Computed values

Task: estimate the transition-state theory on rev-vdW-DF2//r²SCAN+rVV10 result for the reaction [C8H18O3P]* + Ru(tmm)(CO)3 → [C8H18O3P]Ru(tmm)(CO)2* + CO (Ru(tmm)(CO)3 = tricarbonyl(trimethylenemethane)ruthenium) at a full inhibitor layer of octylphosphonic acid (bound by OctPO3H2 + OH* → PC8H18O3* + H2O; 4.1 per nm²), less one molecule per cell, on OH-terminated amorphous SiO2 (4.1 OH nm⁻²) (lateral cell area 1.45 nm², under 10 Pa of gas) (remark: not checked against measurements; an unconfirmed saddle; one patch of a glass that a learned potential made; the reference layer relaxed to a lower form; the slab has a lower form; with estimated vibrations).
Answer: Arrhenius activation energy for reaction from the adsorbed state (250 °C) 2.21 eV, log10 of the first-order rate constant for reaction of the adsorbed species, in s⁻¹, at 250 °C -9.4, log kb (base 10, backward reaction, s⁻¹) at 250 °C 10.7 and log10 of the reactive uptake coefficient at 250 °C -23.0

Q: What does transition-state theory on rev-vdW-DF2//r²SCAN+rVV10 give for the reaction O-H* + Ru(dmpd)2 → O-Ru(dmpd)* + Hdmpd (Ru(dmpd)2 = bis(2,4-dimethylpentadienyl)ruthenium) on OH-terminated amorphous Al2O3 (7.2 OH nm⁻²) (lateral cell area 2.22 nm², under 10 Pa of gas) (remark: this method missed its lab check on sticking probabilities; a lower path may exist; one patch of a glass that a learned potential made; the saddle may be that of another motion; the slab has a lower form)?
A: The Arrhenius activation energy for reaction from the adsorbed state (250 °C) is 1.25 eV, the log10 of the first-order rate constant for reaction of the adsorbed species, in s⁻¹, at 250 °C is -0.1, the log kb (base 10, backward reaction, s⁻¹) at 250 °C is 8.4 and the log10 of the reactive uptake coefficient at 250 °C is -9.4.

Q: What does transition-state theory on optB88-vdW//r²SCAN+rVV10 give for the reaction Ru(EtCp)2 → C14H17Ru* + H* (by C-H scission, on the surface's metal atoms; Ru(EtCp)2 = bis(ethylcyclopentadienyl)ruthenium) at a full inhibitor layer of (dimethylamino)trimethylsilane (bound by SiMe3(NMe2) → SiC3H9* + C2H6N*; 1.2 per nm²), less one molecule per cell, on tungsten (110) surface with an ordered (2×1) oxygen adlayer in three-fold hollows at half-monolayer coverage (lateral cell area 1.70 nm², under 10 Pa of gas) (remark: not checked against measurements; with estimated vibrations)?
A: The Arrhenius activation energy for reaction from the adsorbed state (250 °C) is 0.77 eV, the log10 of the first-order rate constant for reaction of the adsorbed species, in s⁻¹, at 250 °C is 6.1, the log kb (base 10, backward reaction, s⁻¹) at 250 °C is 7.6 and the log10 of the reactive uptake coefficient at 250 °C is -0.6.

Q: What does transition-state theory on r²SCAN+rVV10 give for the reaction Ru(tmm)(CO)3 → Ru(tmm)(CO)2* + CO* (Ru(tmm)(CO)3 = tricarbonyl(trimethylenemethane)ruthenium) at a full inhibitor layer of phenol (bound by phenol → C6H5O* + ½ H2; 2.5 per nm²), less one molecule per cell, on bare Ru(0001) surface (lateral cell area 1.57 nm², under 10 Pa of gas) (remark: not checked against measurements; with estimated vibrations)?
A: The Arrhenius activation energy for reaction from the adsorbed state (250 °C) is 0.30 eV, the log10 A (s⁻¹), reaction from the adsorbed state, 250 °C is 13.1, the log10 of the first-order rate constant for reaction of the adsorbed species, in s⁻¹, at 250 °C is 10.2, the log kb (base 10, backward reaction, s⁻¹) at 250 °C is 12.3 and the log10 of the site-normalized forward reaction rate in s⁻¹ at 250 °C, treating the reaction as irreversible is 4.2.

Q: What does transition-state theory on r²SCAN+rVV10 give for the reaction C2H3O2* + H2O → AcOH + OH* at a full inhibitor layer of acetic acid (bound by AcOH + OH* → C2H3O2* + H2O; 4.1 per nm²) on amorphous MoO3 with an OH density of 4.1 nm⁻², as a model of native Mo oxide (lateral cell area 1.46 nm², under 10 Pa of gas) (remark: this method missed its lab check on layers' densities and losses; an upper limit; from a constrained structure, not a true saddle; one patch of a glass that a learned potential made; with estimated vibrations)?
A: The Arrhenius activation energy for reaction from the adsorbed state (250 °C) is 0.58 eV, the log10 A (s⁻¹), reaction from the adsorbed state, 250 °C is 13.8, the log10 of the first-order rate constant for reaction of the adsorbed species, in s⁻¹, at 250 °C is 8.2 and the log10 of the reactive uptake coefficient at 250 °C is -3.5.

Q: What does transition-state theory on r²SCAN+rVV10 give for the reaction O-H* + Mo(MeCp)(CO)2(NO) → O-Mo(CO)2(NO)* + MeCpH (Mo(MeCp)(CO)2(NO) = dicarbonyl(methylcyclopentadienyl)(nitrosyl)molybdenum) on OH-terminated a-WO3 (4.1 OH/nm²) as a model for tungsten native oxide (lateral cell area 1.46 nm², under 10 Pa of gas) (remark: this method missed its lab check on sticking probabilities; a lower path may exist; one patch of a glass that a learned potential made)?
A: The Arrhenius activation energy for reaction from the adsorbed state (250 °C) is 0.79 eV, the log10 A (s⁻¹), reaction from the adsorbed state, 250 °C is 12.6, the log10 of the first-order rate constant for reaction of the adsorbed species, in s⁻¹, at 250 °C is 5.0, the log kb (base 10, backward reaction, s⁻¹) at 250 °C is 8.2 and the log10 of the reactive uptake coefficient at 250 °C is -5.6.

Q: What does transition-state theory on optB88-vdW//r²SCAN+rVV10 give for the reaction C2H5S* + H2O → EtSH + OH* at a full inhibitor layer of ethanethiol (bound by EtSH + OH* → C2H5S* + H2O; 3.3 per nm²) on amorphous HfO2 with 6.7 OH per nm² (1.19 nm² cell, gas at 10 Pa) (remark: r2SCAN+rVV10 missed its lab check on layers' densities and losses; one patch of a glass that a learned potential made; the reference surface relaxed to a lower form; the saddle may be that of another motion)?
A: The Arrhenius activation energy for reaction from the adsorbed state (250 °C) is 0.57 eV, the log10 of the first-order rate constant for reaction of the adsorbed species, in s⁻¹, at 250 °C is 6.0, the log kb (base 10, backward reaction, s⁻¹) at 250 °C is 5.4 and the log10 of the reactive uptake coefficient at 250 °C is -5.0.

Q: What does transition-state theory on rev-vdW-DF2//r²SCAN+rVV10 give for the reaction Cl* + HfCp(NMe2)3 → NMe2* + Hf(C5H5)Cl(NMe2)2 (HfCp(NMe2)3 = (cyclopentadienyl)tris(dimethylamido)hafnium) on Si(100)-(2×1):Cl with one Cl per dimer atom (lateral cell area 1.18 nm², under 10 Pa of gas) (remark: this method missed its lab check on sticking probabilities; a lower path may exist; an electron probably moves on adsorption)?
A: The Arrhenius activation energy for reaction from the adsorbed state (250 °C) is 1.26 eV and the log10 of the first-order rate constant for reaction of the adsorbed species, in s⁻¹, at 250 °C is -1.3.

Q: What does transition-state theory on r²SCAN+rVV10 give for the reaction Mo(NtBu)2(NMe2)* + H2 → MoH(NtBu)2* + HNMe2 on Cu2O(100) with 5.6 bridging OH per nm² (a model of copper's native oxide), carrying the product of O-H* + Mo(NtBu)2(NMe2)2 → O-Mo(NtBu)2(NMe2)* + HNMe2 (lateral cell area 1.43 nm², under 10 Pa of gas) (remark: not checked against measurements; a higher saddle may lie on the way; an approximate top, which may be no true saddle)?
A: The Arrhenius activation energy for reaction from the adsorbed state (250 °C) is 0.75 eV, the log10 A (s⁻¹), reaction from the adsorbed state, 250 °C is 10.5, the log10 of the first-order rate constant for reaction of the adsorbed species, in s⁻¹, at 250 °C is 3.3, the log kb (base 10, backward reaction, s⁻¹) at 250 °C is 6.8 and the log10 of the reactive uptake coefficient at 250 °C is -9.8.

Q: What does transition-state theory on rev-vdW-DF2//r²SCAN+rVV10 give for the reaction Ru(EtCp)2 → C14H17Ru* + H* (by C-H scission, on the surface's metal atoms; Ru(EtCp)2 = bis(ethylcyclopentadienyl)ruthenium) at a full inhibitor layer of (dimethylamino)trimethylsilane (bound by SiMe3(NMe2) → SiC3H9* + C2H6N*; 1.1 per nm²) on molybdenum (110) surface with an ordered (2×1) oxygen adlayer in three-fold hollows at half-monolayer coverage (lateral cell area 1.82 nm², under 10 Pa of gas) (remark: not checked against measurements; an unconfirmed saddle; the inhibitors move aside, over an unknown barrier; with estimated vibrations)?
A: The Arrhenius activation energy for reaction from the adsorbed state (250 °C) is 1.23 eV, the log10 of the first-order rate constant for reaction of the adsorbed species, in s⁻¹, at 250 °C is 1.6, the log kb (base 10, backward reaction, s⁻¹) at 250 °C is 10.3 and the log10 of the reactive uptake coefficient at 250 °C is -10.1.

Q: What does transition-state theory on optB88-vdW//r²SCAN+rVV10 give for the reaction Ru(EtCp)2 → C14H17Ru* + H* (by C-H scission; Ru(EtCp)2 = bis(ethylcyclopentadienyl)ruthenium) at a full inhibitor layer of 1,2,4-triazole (bound by triazole → C2H2N3* + ½ H2; 5.4 per nm²) on bare Cu(111) (1.48 nm² cell, gas at 10 Pa) (remark: not checked against measurements; a lower path may exist; the inhibitors move aside, over an unknown barrier; with estimated vibrations)?
A: The Arrhenius activation energy for reaction from the adsorbed state (250 °C) is 2.11 eV, the log10 of the first-order rate constant for reaction of the adsorbed species, in s⁻¹, at 250 °C is -6.5, the log kb (base 10, backward reaction, s⁻¹) at 250 °C is 6.1 and the log10 of the reactive uptake coefficient at 250 °C is -15.3.

Q: What does transition-state theory on HSE06-D3(BJ)//r²SCAN+rVV10 give for the reaction MoCl5 → MoCl3* + Cl* + Cl* (in which further bonds part too) on wurtzite-phase ZnO(0001) hydroxylated to a coverage of 5.6 bridge-bonded OH per nm² (lateral cell area 1.08 nm², under 10 Pa of gas) (remark: r2SCAN+rVV10 missed its lab check on sticking probabilities; a lower path may exist; includes a rearrangement of the surface; other bonds change too; the polar slab has an unscreened field)?
A: The Arrhenius activation energy for reaction from the adsorbed state (250 °C) is 0.57 eV and the log10 of the first-order rate constant for reaction of the adsorbed species, in s⁻¹, at 250 °C is 7.8.

Task: estimate the transition-state theory on rev-vdW-DF2//r²SCAN+rVV10 result for the reaction Ru(tmm)(CO)3 → Ru(tmm)(CO)2* + CO* (Ru(tmm)(CO)3 = tricarbonyl(trimethylenemethane)ruthenium) on Co(0001)-(1×1)-H with H in fcc sites (lateral cell area 0.84 nm², under 10 Pa of gas) (remark: this method missed its lab check on sticking probabilities; a lower path may exist; another reaction may be faster).
Answer: Arrhenius activation energy for reaction from the adsorbed state (250 °C) 2.14 eV, log10 of the first-order rate constant for reaction of the adsorbed species, in s⁻¹, at 250 °C -9.5, log kb (base 10, backward reaction, s⁻¹) at 250 °C -1.2 and log10 of the site-normalized forward reaction rate in s⁻¹ at 250 °C, treating the reaction as irreversible -19.2

Task: estimate the transition-state theory on rev-vdW-DF2//r²SCAN+rVV10 result for the reaction N-H* + Ru(EtCp)2 → N-Ru(EtCp)* + EtCpH (Ru(EtCp)2 = bis(ethylcyclopentadienyl)ruthenium) at a full inhibitor layer of (3-aminopropyl)triethoxysilane (bound by APTES → SiC9H22NO3* + H*; 1.7 per nm²), less one molecule per cell, on amorphous Si3N4 with 4.3 NH2 and 4.3 NH per 100 Å² of surface (lateral cell area 1.16 nm², under 10 Pa of gas) (remark: not checked against measurements; an unconfirmed saddle; its edge-sharing tetrahedra may be unusually reactive; one patch of a glass that a learned potential made; the slab has a lower form; with estimated vibrations).
Answer: Arrhenius activation energy for reaction from the adsorbed state (250 °C) 2.33 eV, log10 of the first-order rate constant for reaction of the adsorbed species, in s⁻¹, at 250 °C -9.5, log kb (base 10, backward reaction, s⁻¹) at 250 °C 11.4 and log10 of the reactive uptake coefficient at 250 °C -19.4

Task: estimate the transition-state theory on r²SCAN+rVV10 result for the reaction [C2H3O2]* + Ru(tmm)(CO)3 → [C2H3O2]Ru(tmm)(CO)2* + CO (Ru(tmm)(CO)3 = tricarbonyl(trimethylenemethane)ruthenium) at a full inhibitor layer of acetic acid (bound by AcOH → C2H3O2* + ½ H2; 7.2 per nm²) on bare Pt(111) (1.67 nm² cell, gas at 10 Pa) (remark: not checked against measurements; an unconfirmed saddle; with estimated vibrations).
Answer: Arrhenius activation energy for reaction from the adsorbed state (250 °C) 2.04 eV, log10 of the first-order rate constant for reaction of the adsorbed species, in s⁻¹, at 250 °C -7.9, log kb (base 10, backward reaction, s⁻¹) at 250 °C 6.9 and log10 of the reactive uptake coefficient at 250 °C -22.9

Q: What does transition-state theory on HSE06-D3(BJ)//r²SCAN+rVV10 give for the reaction Ge-H* + MoO2Cl2 → Ge-Cl* + MoHO2Cl on Ge(100)-(2×1):H with one H per dimer atom (lateral cell area 1.28 nm², under 10 Pa of gas) (remark: r2SCAN+rVV10 missed its lab check on sticking probabilities)?
A: The Arrhenius activation energy for reaction from the adsorbed state (250 °C) is 0.82 eV, the log10 of the first-order rate constant for reaction of the adsorbed species, in s⁻¹, at 250 °C is 4.3, the log kb (base 10, backward reaction, s⁻¹) at 250 °C is 9.6 and the log10 of the reactive uptake coefficient at 250 °C is -6.7.

Q: What does transition-state theory on r²SCAN+rVV10 give for the reaction O-H* + Ru(tmm)(CO)3 → O-Ru(CO)3(tmm·H)* (Ru(tmm)(CO)3 = tricarbonyl(trimethylenemethane)ruthenium) at a full inhibitor layer of butanethiol (bound by BuSH + OH* → C4H9S* + H2O; 5.7 per nm²), less one molecule per cell, on wurtzite CoO(0001) with 5.7 bridging OH per nm² (a model of cobalt's native oxide) (1.40 nm² cell, gas at 10 Pa) (remark: not checked against measurements; a higher saddle may lie on the way; from a constrained structure, not a true saddle; with estimated vibrations)?
A: The Arrhenius activation energy for reaction from the adsorbed state (250 °C) is 2.95 eV, the log10 A (s⁻¹), reaction from the adsorbed state, 250 °C is 12.9, the log10 of the first-order rate constant for reaction of the adsorbed species, in s⁻¹, at 250 °C is -15.5 and the log10 of the reactive uptake coefficient at 250 °C is -29.2.

Task: estimate the transition-state theory on optB88-vdW//r²SCAN+rVV10 result for the reaction C2H2N3* + H2 → triazole + H* at a full inhibitor layer of 1,2,4-triazole (bound by triazole → C2H2N3* + ½ H2; 5.6 per nm²) on bare TiN(100) (1.78 nm² cell, gas at 10 Pa) (remark: r2SCAN+rVV10 missed its lab check on layers' densities and losses; a higher saddle may lie on the way; the top comes before the co-reactant splits).
Answer: Arrhenius activation energy for reaction from the adsorbed state (250 °C) 1.21 eV, log10 of the first-order rate constant for reaction of the adsorbed species, in s⁻¹, at 250 °C -0.3, log kb (base 10, backward reaction, s⁻¹) at 250 °C 11.4 and log10 of the reactive uptake coefficient at 250 °C -17.0

Q: What does transition-state theory on optB88-vdW//r²SCAN+rVV10 give for the reaction [C4H9S]* + Hf(NMe2)4 → NMe2* + [C4H9S]Hf(NMe2)3 (Hf(NMe2)4 = tetrakis(dimethylamido)hafnium) at a full inhibitor layer of butanethiol (bound by BuSH + OH* → C4H9S* + H2O; 5.8 per nm²) on hydroxylated hexagonal La2O3(0001) slab with a surface OH concentration of 10.0 nm⁻² (lateral cell area 1.20 nm², under 10 Pa of gas) (remark: not checked against measurements; from a constrained structure, not a true saddle; the slab has a lower form; the surface has many forms, and lower ones may exist; with estimated vibrations)?
A: The Arrhenius activation energy for reaction from the adsorbed state (250 °C) is 9.95 eV, the log10 of the first-order rate constant for reaction of the adsorbed species, in s⁻¹, at 250 °C is -88.6 and the log10 of the reactive uptake coefficient at 250 °C is -100.6.

Task: estimate the transition-state theory on r²SCAN+rVV10 result for the reaction O-H* + Ru(EtCp)2 → O-Ru(EtCp)* + EtCpH (Ru(EtCp)2 = bis(ethylcyclopentadienyl)ruthenium) at a full inhibitor layer of (dimethylamino)trimethylsilane (bound by SiMe3(NMe2) + H* → SiC3H9* + C2H7N; 2.5 per nm²), less one molecule per cell, on a-Si2N2O with NH2, OH and NH surface densities of 1.7, 3.4 and 3.4 nm⁻² (lateral cell area 1.18 nm², under 10 Pa of gas) (remark: not checked against measurements; its edge-sharing tetrahedra may be unusually reactive; one patch of a glass that a learned potential made; the slab has a lower form; with estimated vibrations).
Answer: Arrhenius activation energy for reaction from the adsorbed state (250 °C) 2.65 eV, log10 A (s⁻¹), reaction from the adsorbed state, 250 °C 12.8, log10 of the first-order rate constant for reaction of the adsorbed species, in s⁻¹, at 250 °C -12.7, log kb (base 10, backward reaction, s⁻¹) at 250 °C 9.1 and log10 of the reactive uptake coefficient at 250 °C -24.5

Q: What does transition-state theory on optB88-vdW//r²SCAN+rVV10 give for the reaction [C4H9S]* + Ru(EtCp)2 → EtCp* + [C4H9S]Ru(EtCp) (Ru(EtCp)2 = bis(ethylcyclopentadienyl)ruthenium) at a full inhibitor layer of butanethiol (bound by BuSH → C4H9S* + H*; 4.4 per nm²), less one molecule per cell, on clean (010) surface of orthorhombic NiSi (Pnma, b < a and b < c) (lateral cell area 1.13 nm², under 10 Pa of gas) (remark: not checked against measurements; from a constrained structure, not a true saddle; the reference layer relaxed to a lower form; the slab has a lower form; with estimated vibrations)?
A: The Arrhenius activation energy for reaction from the adsorbed state (250 °C) is 3.44 eV, the log10 of the first-order rate constant for reaction of the adsorbed species, in s⁻¹, at 250 °C is -20.1 and the log10 of the reactive uptake coefficient at 250 °C is -31.3.

Task: estimate the transition-state theory on rev-vdW-DF2//r²SCAN+rVV10 result for the reaction HfCl4 → HfCl3* + Cl* at a full inhibitor layer of pyridine (bound by pyridine → C5H4N* + ½ H2; 5.2 per nm²) on bare cubic TaN(100), distorted (1.54 nm² cell, gas at 10 Pa) (remark: not checked against measurements; from a constrained structure, not a true saddle; its electronic state is in doubt; the ideal slab's distortion is peculiar to this cell; the reference layer relaxed to a lower form; the top may be a constrained point on the way into the layer; with estimated vibrations).
Answer: Arrhenius activation energy for reaction from the adsorbed state (250 °C) 2.60 eV, log10 of the first-order rate constant for reaction of the adsorbed species, in s⁻¹, at 250 °C -13.4 and log10 of the site-normalized forward reaction rate in s⁻¹ at 250 °C, treating the reaction as irreversible -23.6

Q: What does transition-state theory on r²SCAN+rVV10 give for the reaction [C2H5O]* + Ru(tmm)(CO)3 → [C2H5O]Ru(tmm)(CO)2* + CO (Ru(tmm)(CO)3 = tricarbonyl(trimethylenemethane)ruthenium) at a full inhibitor layer of ethanol (bound by EtOH + OH* → C2H5O* + H2O; 4.5 per nm²) on hydroxylated ZrO2(-111) in the monoclinic phase, with 4.5 bridging OH/nm² (lateral cell area 1.33 nm², under 10 Pa of gas) (remark: not checked against measurements; an unconfirmed saddle; with estimated vibrations)?
A: The Arrhenius activation energy for reaction from the adsorbed state (250 °C) is 2.35 eV, the log10 of the first-order rate constant for reaction of the adsorbed species, in s⁻¹, at 250 °C is -9.5, the log kb (base 10, backward reaction, s⁻¹) at 250 °C is 9.1 and the log10 of the reactive uptake coefficient at 250 °C is -22.5.

Task: estimate the transition-state theory on optB88-vdW//r²SCAN+rVV10 result for the reaction [C4H9S]* + Hf(NMe2)4 → NMe2* + [C4H9S]Hf(NMe2)3 (Hf(NMe2)4 = tetrakis(dimethylamido)hafnium) at a full inhibitor layer of butanethiol (bound by BuSH → C4H9S* + ½ H2; 6.5 per nm²) on bare NiAl(110) (0.92 nm² cell, gas at 10 Pa) (remark: not checked against measurements; a higher saddle may lie on the way; a surface atom is drawn up, over an unknown barrier; an inhibitor lifts off the surface, over an unknown barrier; crowded by its periodic images; from a constrained structure, not a true saddle; includes a rearrangement of the surface; the products lie above the transition state; the top may be a constrained point on the way into the layer; with estimated vibrations).
Answer: Arrhenius activation energy for reaction from the adsorbed state (250 °C) 1.73 eV and log10 of the first-order rate constant for reaction of the adsorbed species, in s⁻¹, at 250 °C -8.2